DFT results

Calculations on the recoil ejection of HF from the surface of initially bare amorphous HfO$_2$ surface modified by 10.0 added HF per nm² (kick along the outward normal to the group HF as a whole, which has 1 F-Hf bond to the surface and whose F lies 1.84 Å below the highest atom, 1.19 nm² cell at 0 K) with HSE06 on r2SCAN geometries (remark: not checked against measurements; a learned potential made the glass) yield a frozen-atom removal energy (to take neutral HF far away with every atom frozen) of 1.49 eV. Calculations on the recoil ejection of Cu from the surface of pristine Cu(111) after an uptake of 4.6 F atoms nm⁻² (kick along the outward normal to the Cu atom, which has 9 Cu-Cu and 1 Cu-F bonds to the surface and lies 1.45 Å below the highest atom, 0.66 nm² cell at 0 K) with PBEsol on r2SCAN geometries (remark: the same calculation in r2SCAN missed its lab check on differences between elements' cohesive energies) yield a frozen-atom removal energy (to take neutral Cu far away with every atom frozen) of 4.81 eV. Calculations on the recoil ejection of F from the surface of initially bare Al(110), then modified (added F: 26.7 per nm²) (kick along the outward normal to the F atom, which has 2 F-Al bonds to the surface and is outermost, 0.90 nm² cell at 0 K) with PBEsol on r2SCAN geometries (remark: the same calculation in r2SCAN missed its lab check on differences between elements' cohesive energies) yield a frozen-atom removal energy (to take neutral F far away with every atom frozen) of 8.02 eV. Calculations on the recoil ejection of SiHCl2 from the surface of Si(110):H (1 H per top Si) + 2.4 HCl/nm² (kick along the outward normal to the group SiHCl2 as a whole, which has 1 Si-Si bond to the surface and whose Si lies 1.19 Å below the highest atom, 1.25 nm² cell at 0 K) with PBEsol on r2SCAN geometries (remark: the same calculation in r2SCAN missed its lab check on differences between elements' cohesive energies) yield a frozen-atom removal energy (to take neutral SiHCl2 far away with every atom frozen) of 3.18 eV. With PBEsol on r2SCAN geometries, we obtain for the recoil ejection of SF2 from the surface of monolayer MoS$_2$ decorated with F at 1.4 per nm² (kick along the outward normal to the group SF2 as a whole, which has 3 S-Mo bonds to the surface and whose S lies 1.35 Å below the highest atom, 1.40 nm² cell at 0 K) (remark: not checked against measurements) a frozen-atom removal energy (to take neutral SF2 far away with every atom frozen) of 3.12 eV. Calculations on the recoil ejection of AlCl from the surface of rearranged form of amorphous Al2O3 with OH, then modified (added HCl: 0.9 per nm²) (kick along the outward normal to the group fragment of 1 Al and 1 Cl as a whole, which has 4 Al-O bonds to the surface and whose Al lies 2.50 Å below the highest atom, 1.11 nm² cell at 0 K) with HSE06 on r2SCAN geometries (remark: not checked against measurements; a learned potential made the glass) yield a frozen-atom removal energy (to take neutral fragment of 1 Al and 1 Cl far away with every atom frozen) of 12.53 eV. Calculations on the recoil ejection of H from the surface of hydroxylated β-Ga2O3(010), with 5.8 terminal OH and 5.8 bridging OH per nm² (kick along the outward normal to the H atom, which has 1 H-O bond to the surface and is outermost, 1.37 nm² cell at 0 K) with r2SCAN+rVV10 on r2SCAN geometries (remark: not checked against measurements) yield a frozen-atom removal energy (to take neutral H far away with every atom frozen) of 5.40 eV.